Simulation summary

* Hg16Cd15TcO16Se16 (P1): r²SCAN bulk modulus 53 GPa
* HgGeTe (Imm2): r2SCAN+rVV10 bulk modulus 44 GPa
* Ti3Ge (I-4): r²SCAN bulk modulus 127 GPa
* Sr5CaO6 (C2/m): r²SCAN bulk modulus 96 GPa
* Ag6GeO4(SeO4) (I41/amd): r²SCAN bulk modulus 77 GPa
* Zr4C2O (C2/m): r2SCAN+rVV10 bulk modulus 179 GPa
* YMg4Pd2 (P42/mnm): r²SCAN bulk modulus 64 GPa
* KLiTe (P4/nmm): r²SCAN bulk modulus 21 GPa